DFT results

optB88-vdW+SOC run on tetragonal Cu₃FeS₄ in #121 finished: net magnetization = 0.32 Bohr magnetons per atom
HSE06 hybrid DFT run on NbTa2Pt2Al4 in C222, at 4 GPa finished: electronic DOS in a window of about ±0.2 eV centered on the Fermi energy = 0.538 states/eV per atom
HSE06+D3 run on SnPt4S3Se7 in P3m1, -2.25% biaxial strain in the (0001) plane, other dimensions held finished: average nearest-neighbour interatomic distance = 2.471 angstrom, shortest Sn nearest-neighbour distance = 2.634 angstrom, maximum first-shell Sn–neighbour separation r_max = 2.645 angstrom
DFT (PBEsol) run on CuInTe2 in Pmn21 (remark: without LO-TO splitting) finished: maximum zone-center phonon frequency (no LO-TO splitting) = 185 cm⁻¹
DFT (PBEsol) run on rhombohedral W₂CoAl₃ in #166 finished: mean atomic volume = 13.5 Å^3/atom
MS0 run on hexagonal Sr₂FeCuP₂ in #187 (remark: not the ground state; doubtful: the cell isn't fully relaxed) finished: net magnetization = 0.54 Bohr magnetons per atom
DFT (PBEsol) run on trigonal HgZn₇S₆Se₂ in #156 finished: heat of formation = -0.69 eV atom⁻¹
BLYP run on orthorhombic In₄AlP₄Sb in #44, +3% biaxial strain in the (001) plane finished: mean atomic volume = 29.3 Å^3/atom